Simulation summary

the study of doping limits (r2SCAN+rVV10, against HSE06's band edges) predicts that Zn5Te4S in Imm2, #44 has an n-type doping limit (E_CBM − E_F) of 0.34 eV and a VBM-referenced Fermi energy at the hole-doping limit of -0.70 eV. the study of doping limits (r2SCAN, against HSE06's band edges) predicts that SrCu2O2 in I41/amd, #141 has an n-type doping limit (E_CBM − E_F) of 1.65 eV and a VBM-referenced Fermi energy at the hole-doping limit of -0.28 eV. the study of doping limits (r2SCAN+rVV10, against HSE06's band edges) gives NOF (nitrosyl fluoride) in P212121, #19 an n-type doping limit (E_CBM − E_F) of 1.62 eV and a VBM-referenced Fermi energy at the hole-doping limit of 1.30 eV. the study of doping limits (r2SCAN+rVV10, against HSE06's band edges) predicts that InSe (indium monoselenide) in R3m, #160 has an n-type doping limit (E_CBM − E_F) of -0.72 eV, a VBM-referenced Fermi energy at the hole-doping limit of -0.42 eV and a max(n-type doping limit below CBM, p-type doping limit above VBM) of -0.42 eV. the study of doping limits (r2SCAN+rVV10, against HSE06's band edges) gives BP (boron phosphide) in P63mc, #186 an n-type doping limit (E_CBM − E_F) of -0.65 eV and a VBM-referenced Fermi energy at the hole-doping limit of -1.02 eV. the study of doping limits (r2SCAN+rVV10, against HSE06's band edges) gives InAl2Sb3 in Cc, #9 an n-type doping limit (E_CBM − E_F) of 0.10 eV and a VBM-referenced Fermi energy at the hole-doping limit of -0.59 eV. the study of doping limits (r2SCAN+rVV10, against HSE06's band edges) predicts that Ac6O5I6 in Pmm2, #25 has an n-type doping limit (E_CBM − E_F) of -0.42 eV. the study of doping limits (r2SCAN, against HSE06's band edges) predicts that KGaO2 in I-42d has an n-type doping limit (E_CBM − E_F) of -0.22 eV. the study of doping limits (r2SCAN+rVV10, against HSE06's band edges) predicts that Ag2CdGeTe3Se in Cm, #8 has an n-type doping limit (E_CBM − E_F) of 0.23 eV and a VBM-referenced Fermi energy at the hole-doping limit of 0.07 eV. the study of doping limits (r2SCAN, against HSE06's band edges) gives Cu2BeSnTe4 in I-4, #82 an n-type doping limit (E_CBM − E_F) of 0.28 eV, a VBM-referenced Fermi energy at the hole-doping limit of -0.15 eV and a doping limit (lesser of n-type and p-type) of -0.15 eV. the study of doping limits (r2SCAN, against HSE06's band edges) gives Rb2Zn3Sn2S8 in C222, #21 an n-type doping limit (E_CBM − E_F) of 0.92 eV, a VBM-referenced Fermi energy at the hole-doping limit of 0.94 eV and a doping limit (lesser of n-type and p-type) of 0.92 eV. the study of doping limits (r2SCAN+rVV10, against HSE06's band edges) gives Cs3SbS4 (cesium tetrathioantimonate) in Pnma, #62 an n-type doping limit (E_CBM − E_F) of 0.17 eV.